Computed values

* C$_{30}$H$_{22}$N$_{8}$O$_{2}$ (P$\bar{1}$): r2SCAN+rVV10 effective hole mass along a direction 19 degrees from the crystallographic b axis 2.0 m_0, valence-band hole effective mass at an angle of 19° to the reciprocal axis a* 7.0 m_0, m$_{h}$ at 3° to the (001) plane normal 20 m_0
* lithium copper sulfide (Li$_{3}$CuS$_{2}$) (Ibam): r²SCAN r2SCAN E$_{g}$ w/o SOC 2.23 eV
* C$_{10}$H$_{11}$BrClNO$_{3}$ (P2$_{1}$): r2SCAN+rVV10 mean Bader charge on carbon atoms 0.33 e, mean Bader charge on hydrogen atoms 0.16 e, mean Bader charge on oxygen atoms -1.17 e, mean Bader charge on nitrogen atoms -1.31 e, mean Bader charge on bromine atoms -0.06 e, mean Bader charge on chlorine atoms -0.23 e
* Mg$_{6}$AuGa$_{2}$ intermetallic (P$\bar{6}$2m): r²SCAN volume per atom 19.6 Å3/atom
* cesium cadmium bromide (Cs$_{6}$CdBr$_{8}$) (Fm$\bar{3}$m): r2SCAN+rVV10 E_above_hull 66 meV atom⁻¹, cohesive energy per atom 3.00 eV per atom, density 3.61 g/cm³
* MgTi$_{3}$Ni$_{4}$ intermetallic (R$\bar{3}$m): r²SCAN bulk elastic modulus 144 GPa
* sodium lithium chromium chloride (NaLiCrCl$_{6}$) (P312): r2SCAN+U mean Bader charge on sodium atoms 0.89 e, mean Bader charge on lithium atoms 0.91 e, mean Bader charge on chromium atoms 1.72 e, mean Bader charge on chlorine atoms -0.59 e
* Pr$_{12}$Pt$_{7}$In intermetallic (I4/mcm): r²SCAN In 5p electron count per atom (filled states) 2.2, normalized first moment of the occupied In 5p projected density of states about E$_{F}$ -1.45 eV